Calculated properties

CaLaNiN2 (Cmcm), no spin
functional: r2SCAN
mass per unit volume: 5.14 g cm⁻³
E$_{coh}$ per atom: 4.99 eV atom⁻¹
DOS(E$_{F}$): 0.30 per eV per atom

half-Heusler LiCdAs (F$\bar{4}$3m), ISPIN = 1
functional: r2SCAN
shear modulus: 34 GPa
E-modulus: 84 GPa